DFT results

The reaction Ru(CO)3(tmm·H)* + H2 → RuH(CO)3* + tmm·H2 on amorphous MoO3 with 4.1 OH per nm² (a model of molybdenum's native oxide), carrying the product of O-H* + Ru(tmm)(CO)3 → O-Ru(CO)3(tmm·H)* (1.46 nm² cell) was studied in optB88-vdW//r2SCAN+rVV10 (remark: not checked against measurements; one patch of a glass that a learned potential made), where its ETS − EIS, with the adsorbed state as initial state (IS) equals 1.41 eV, its ΔETS (vs. separated reactants) equals 1.20 eV, its reaction energy before product desorption, relative to the separated reactants equals -0.37 eV, its E(separated products) − E(separated reactants) equals 0.48 eV and its energy required to desorb the gaseous product equals 0.85 eV. The reaction [C2H5O]* + Hf(NEtMe)4 → NEtMe* + [C2H5O]Hf(NEtMe)3 (Hf(NEtMe)4 = tetrakis(ethylmethylamido)hafnium) at a full inhibitor layer of ethanol (bound by EtOH + OH* → C2H5O* + H2O; 5.9 per nm²), less one molecule per cell, on a-HfO₂ slab with 6.7 surface OH per nm² (1.19 nm² cell, gas at 10 Pa) was studied in transition-state theory on ωB97M-V//r2SCAN+rVV10 (remark: not checked against measurements; crowded by its periodic images; from a constrained structure, not a true saddle; one patch of a glass that a learned potential made; with estimated vibrations), where its Arrhenius activation energy at 250 °C, relative to the adsorbed state equals 1.94 eV and its log10[k(250 °C)/s⁻¹] for the adsorbed precursor state reacting equals -6.7. Within transition-state theory on r2SCAN+rVV10, the reaction Si(NCO)4 → Si(NCO)3* + NCO* on bare Cu(111) (0.88 nm² cell, gas at 10 Pa) (remark: this method missed its lab check on sticking probabilities; a higher saddle may lie on the way; an unconfirmed saddle) is found to have an Arrhenius activation energy at 250 °C, relative to the adsorbed state of 1.04 eV, a log10 A (s⁻¹), reaction from the adsorbed state, 250 °C of 11.4, a log10[k(250 °C)/s⁻¹] for the adsorbed precursor state reacting of 1.4, a log10 kr (reverse reaction, kr in s⁻¹) at 250 °C of -0.2 and a log10 of the one-way (forward) rate per site in s⁻¹ at 250 °C, with no reverse reaction of -5.0. The reaction Mo(MeCp)(CO)2(NO) → Mo(MeCp)(CO)(NO)* + CO (Mo(MeCp)(CO)2(NO) = dicarbonyl(methylcyclopentadienyl)(nitrosyl)molybdenum) at a full inhibitor layer of acetic acid (bound by AcOH + OH* → C2H3O2* + H2O; 3.4 per nm²) on a-SiO₂ slab with 4.1 surface OH per nm² (1.45 nm² cell) was studied in r2SCAN+rVV10 (remark: not checked against measurements; one patch of a glass that a learned potential made; the slab has a lower form), where its reaction energy before product desorption, relative to the separated reactants equals 1.00 eV. The reaction Ru(tmm)(CO)3 → RuC7H6O3* (in which the surface's O-H bond parts; Ru(tmm)(CO)3 = tricarbonyl(trimethylenemethane)ruthenium) at a full inhibitor layer of aniline (bound by aniline + OH* → C6H6N* + H2O; 3.3 per nm²), less one molecule per cell, on hydroxylated hexagonal La₂O₃(0001) slab with a surface OH concentration of 10.0 nm⁻² (1.20 nm² cell, gas at 10 Pa) was studied in transition-state theory on rev-vdW-DF2//r2SCAN+rVV10 (remark: not checked against measurements; the slab has a lower form; the surface has many forms, and lower ones may exist; with estimated vibrations), where its Arrhenius activation energy at 250 °C, relative to the adsorbed state equals 0.93 eV, its log10[k(250 °C)/s⁻¹] for the adsorbed precursor state reacting equals 3.4 and its log10 of the one-way (forward) rate per site in s⁻¹ at 250 °C, with no reverse reaction equals -4.9. Within transition-state theory on ωB97M-V//r2SCAN+rVV10, the reaction Ru(C6H6)(chd·H)* + H2 → RuH(C6H6)* + chd·H2 on Si(100)-(2×1), with one H on each dimer atom, carrying the product of Si-H* + Ru(C6H6)(chd) → Si-Ru(C6H6)(chd·H)* (1.18 nm² cell, gas at 10 Pa) (remark: not checked against measurements; a higher saddle may lie on the way; a lower path may exist; the saddle covers only part of the step) is found to have a log10[k(250 °C)/s⁻¹] for the adsorbed precursor state reacting of -0.2. The reaction Ru(tmm)(CO)3 → Ru(tmm)(CO)2* + CO (Ru(tmm)(CO)3 = tricarbonyl(trimethylenemethane)ruthenium) at a full inhibitor layer of pyridine (bound by pyridine → pyridine*; 1.9 per nm²) on model ruthenium native oxide, disordered RuO₂ on Ru(0001), OH density 3.8 per nm² (1.57 nm² cell, gas at 10 Pa) was studied in transition-state theory on rev-vdW-DF2//r2SCAN+rVV10 (remark: not checked against measurements; from a constrained structure, not a true saddle; its electronic state is in doubt; one patch of a glass that a learned potential made; the reference layer relaxed to a lower form; the true top may be higher; with estimated vibrations), where its Arrhenius activation energy at 250 °C, relative to the adsorbed state equals 1.66 eV, its log10[k(250 °C)/s⁻¹] for the adsorbed precursor state reacting equals -3.2 and its log10 of the reaction probability per impingement at T = 250 °C equals -13.1. Bis(cyclopentadienyl)cobalt adsorbed on a full inhibitor layer of acetylacetone (enol) (bound by Hacac → C5H7O2* + ½ H2; 2.5 per nm²) on bare Ru(0001) (1.57 nm² cell, gas at 10 Pa) was studied in transition-state theory on optB88-vdW//r2SCAN+rVV10 (remark: not checked against measurements; with estimated vibrations), where its log10 of the equilibrium fractional coverage by the intact molecule at 250 °C, ignoring reactions equals -2.6. Within transition-state theory on HSE06-D3(BJ)//r2SCAN+rVV10, the reaction Mo(CO)5* + H2 → Mo(CO)4(H2)* + CO on wurtzite CoO(0001) with 5.7 bridging OH per nm² (a model of cobalt's native oxide), carrying the product of Mo(CO)6 → Mo(CO)5* + CO (1.40 nm² cell, gas at 10 Pa) (remark: not checked against measurements; a lower path may exist; the ligand could probably leave far faster unaided) is found to have a log10 of the net rate per site in s⁻¹ at 150 °C, for this reaction in the absence of competing ones of -8.6, a log10 of the net rate per site in s⁻¹ at 250 °C, for this reaction in the absence of competing ones of -6.1, a log10 of the net rate per site in s⁻¹ at 350 °C, for this reaction in the absence of competing ones of -4.4 and a log10 of the net rate per site in s⁻¹ at 450 °C, for this reaction in the absence of competing ones of -3.1. The reaction N-H* + Ru(EtCp)2 → N-Ru(EtCp)* + EtCpH (Ru(EtCp)2 = bis(ethylcyclopentadienyl)ruthenium) at a full inhibitor layer of phenol (bound by phenol → C6H5O* + H*; 1.7 per nm²), less one molecule per cell, on amorphous Si₃N₄ film surface with NH₂ and NH site densities of 4.3 and 4.3 nm⁻², respectively (1.16 nm² cell, gas at 10 Pa) was studied in transition-state theory on optB88-vdW//r2SCAN+rVV10 (remark: not checked against measurements; an unconfirmed saddle; its edge-sharing tetrahedra may be unusually reactive; one patch of a glass that a learned potential made; the slab has a lower form; with estimated vibrations), where its Arrhenius activation energy at 250 °C, relative to the adsorbed state equals 2.18 eV, its log10[k(250 °C)/s⁻¹] for the adsorbed precursor state reacting equals -8.1, its log10 kr (reverse reaction, kr in s⁻¹) at 250 °C equals 9.0 and its log10 of the reaction probability per impingement at T = 250 °C equals -17.3. Within transition-state theory on r2SCAN+rVV10, tricarbonyl(trimethylenemethane)ruthenium adsorbed on Si₀.₅Ge₀.₅(100) surface in which each Si–Ge dimer has OH on Si and H on Ge, with the OH alternating between the two sides of the row (1.22 nm² cell, gas at 10 Pa) (remark: not checked against measurements; one random arrangement of the alloy) is found to have a log10 of the equilibrium fractional coverage by the intact molecule at 250 °C, ignoring reactions of -8.4. The reaction Ru(cymene)(chd) → C16H21Ru* + H* (by C-H scission; Ru(cymene)(chd) = (1,3-cyclohexadiene)(p-cymene)ruthenium) on H/O/TiN(111) with a full O layer on the next-layer N sites and an H:O ratio of 1:3, H sitting on O (0.93 nm² cell, gas at 10 Pa) was studied in transition-state theory on rev-vdW-DF2//r2SCAN+rVV10 (remark: this method missed its lab check on sticking probabilities; crowded by its periodic images; the product can fall back, so it assumes a further step that takes 1 s; with estimated vibrations), where its log10 of the net rate per site in s⁻¹ at 150 °C, for this reaction in the absence of competing ones equals -25.1, its log10 of the net rate per site in s⁻¹ at 250 °C, for this reaction in the absence of competing ones equals -23.2, its log10 of the net rate per site in s⁻¹ at 350 °C, for this reaction in the absence of competing ones equals -21.9 and its log10 of the net rate per site in s⁻¹ at 450 °C, for this reaction in the absence of competing ones equals -21.0. The reaction C2H5O* → C2H4 + OH* at a full inhibitor layer of ethanol (bound by EtOH → C2H5O* + H*; 5.1 per nm²) on clean (001) surface of C54-TiSi₂ (1.57 nm² cell) was studied in transition-state theory on r2SCAN+rVV10 (remark: this method missed its lab check on layers' densities and losses; a lower path may exist; the slab has a lower form), where its Arrhenius Ea of the forward reaction at 250 °C equals 1.48 eV, its log10 of the forward Arrhenius prefactor in s⁻¹ at 250 °C equals 12.8, its log10(kf/s⁻¹) at 250 °C equals -1.4 and its log10 kr (reverse reaction, kr in s⁻¹) at 250 °C equals 4.6. The reaction HfCp(NMe2)3 → C11H22HfN3* + H* (by C-H scission; HfCp(NMe2)3 = (cyclopentadienyl)tris(dimethylamido)hafnium) on bare (110) face of NiAl (0.92 nm² cell, gas at 10 Pa) was studied in transition-state theory on optB88-vdW//r2SCAN+rVV10 (remark: r2SCAN+rVV10 missed its lab check on sticking probabilities; assumes that the H is carried off; crowded by its periodic images), where its log10 of the net rate per site in s⁻¹ at 150 °C, for this reaction in the absence of competing ones equals -2.8, its log10 of the net rate per site in s⁻¹ at 250 °C, for this reaction in the absence of competing ones equals -3.0, its log10 of the net rate per site in s⁻¹ at 350 °C, for this reaction in the absence of competing ones equals -3.2 and its log10 of the net rate per site in s⁻¹ at 450 °C, for this reaction in the absence of competing ones equals -3.2. Within HSE06-D3(BJ)//r2SCAN+rVV10, the reaction [C2H3O2]* + HfCl4 → Cl* + [C2H3O2]HfCl3* at a full inhibitor layer of acetic acid (bound by AcOH + OH* → C2H3O2* + H2O; 4.5 per nm²), less one molecule per cell, on hydroxylated m-ZrO₂(-111) with 4.5 bridging OH/nm² (1.33 nm² cell) (remark: not checked against measurements; in the adsorbed product the ligand only bridges to the surface) is found to have a reaction energy before product desorption, relative to the separated reactants of -2.86 eV. Within transition-state theory on rev-vdW-DF2//r2SCAN+rVV10, H2 adsorbed on a full inhibitor layer of C6H6 (bound by C6H6 → C6H5* + ½ H2; 2.7 per nm²) on bare (110) face of tungsten (1.48 nm² cell) (remark: r2SCAN+rVV10 missed its lab check on layers' densities and losses) is found to have a log10 of the first-order rate constant for molecular desorption in s⁻¹ at 450 °C of 13.1. The reaction [C8H17O3P]H* + MoCl5 → [C8H17O3P]MoCl4* + HCl at a full inhibitor layer of octylphosphonic acid (bound by OctPO3H2 → PC8H18O3* + ½ H2; 5.9 per nm²), less one molecule per cell, on bare (110) face of molybdenum (1.54 nm² cell) was studied in optB88-vdW//r2SCAN+rVV10 (remark: not checked against measurements; a higher saddle may lie on the way; from a constrained structure, not a true saddle; the reference layer relaxed to a lower form), where its ΔETS (vs. separated reactants) equals 0.06 eV. Mo(CO)6 adsorbed on H-covered Co(0001) (1 ML, fcc sites) (0.84 nm² cell) was studied in r2SCAN+rVV10, where its minimum O(molecule)–Co(surface) distance equals 3.47 Å and its Q_Bader(adsorbate) equals -0.04 e. The reaction N-H* + Ru(dmbd)(CO)3 → N-Ru(CO)3(dmbd·H)* (Ru(dmbd)(CO)3 = tricarbonyl(2,3-dimethylbutadiene)ruthenium) on amorphous Si₂N₂O (1.7 NH₂/nm², 3.4 OH/nm², 3.4 NH/nm²) (1.18 nm² cell, gas at 10 Pa) was studied in transition-state theory on rev-vdW-DF2//r2SCAN+rVV10 (remark: this method missed its lab check on sticking probabilities; a lower path may exist; its edge-sharing tetrahedra may be unusually reactive; one patch of a glass that a learned potential made; the product can fall back, so it assumes a further step that takes 1 s; the slab has a lower form; with estimated vibrations), where its log10 of the net rate per site in s⁻¹ at 150 °C, for this reaction in the absence of competing ones equals -23.9, its log10 of the net rate per site in s⁻¹ at 250 °C, for this reaction in the absence of competing ones equals -22.1, its log10 of the net rate per site in s⁻¹ at 350 °C, for this reaction in the absence of competing ones equals -20.9 and its log10 of the net rate per site in s⁻¹ at 450 °C, for this reaction in the absence of competing ones equals -20.0. Within transition-state theory on optB88-vdW//r2SCAN+rVV10, the reaction Hf(NEtMe)4 → Hf(NEtMe)3* + NEtMe* (Hf(NEtMe)4 = tetrakis(ethylmethylamido)hafnium) on bare W-terminated WC(0001) (0.88 nm² cell, gas at 10 Pa) (remark: r2SCAN+rVV10 missed its lab check on sticking probabilities; a lower, reacted state exists; crowded by its periodic images; with estimated vibrations) is found to have a log10[k(250 °C)/s⁻¹] for the adsorbed precursor state reacting of 4.5. The reaction O-H* + MoCp2H2 → O-MoH2(C5H5)* + CpH (MoCp2H2 = bis(cyclopentadienyl)dihydridomolybdenum) on a-Ta₂O₅ slab with 4.7 surface OH per nm² (1.27 nm² cell, gas at 10 Pa) was studied in transition-state theory on HSE06-D3(BJ)//r2SCAN+rVV10 (remark: r2SCAN+rVV10 missed its lab check on sticking probabilities; one patch of a glass that a learned potential made; the slab has a lower form; with estimated vibrations), where its log10[k(250 °C)/s⁻¹] for the adsorbed precursor state reacting equals -9.8. Within optB88-vdW//r2SCAN+rVV10, tetrakis(dimethylamido)hafnium adsorbed on a full inhibitor layer of 3-hexyne (bound by hexyne → C6H9* + ½ H2; 3.2 per nm²) on bare cubic-phase TaN(100) with a distortion (1.54 nm² cell) (remark: not checked against measurements; its electronic state is in doubt; the ideal slab's distortion is peculiar to this cell) is found to have a non-dissociative adsorption energy (negative if bound) of -1.01 eV. The reaction acetone → acetone* (bound by its C and its O, with one of the surface's OH pulled off it and onto the C in the product's settled form) on amorphous Al2O3 with 7.2 OH per nm² (1.11 nm² cell) was studied in r2SCAN+rVV10 (remark: this method missed its lab check on barriers; a lower path may exist; one patch of a glass that a learned potential made; the slab has a lower form), where its ΔETS (vs. separated reactants) equals -0.09 eV. The reaction Hf(MeCp)2Me(OMe) → Hf(MeCp)2(OMe)* + Me* (Hf(MeCp)2Me(OMe) = methoxo(methyl)bis(methylcyclopentadienyl)hafnium) on bare (111) face of platinum (1.07 nm² cell) was studied in RPBE//r2SCAN+rVV10 (remark: not checked against measurements; its electronic state is in doubt), where its ΔE, separated reactants → adsorbed products, annealed surface equals -0.07 eV. Tricarbonyl(trimethylenemethane)ruthenium adsorbed on a full inhibitor layer of butanethiol (bound by BuSH → C4H9S* + H*; 4.4 per nm²), less one molecule per cell, on bare NiSi(010) slab cut from the Pnma cell with b as its shortest edge (1.13 nm² cell) was studied in r2SCAN+rVV10 (remark: a better pose may have been missed; the reference layer relaxed to a lower form; the slab has a lower form), where its nearest-neighbour distance from the molecule's O to inhibitor H equals 2.55 Å, its h(Ru) of the precursor above the uppermost heavy atom of the unperturbed layer equals 2.2 Å and its Q_Bader(adsorbate) equals -0.02 e.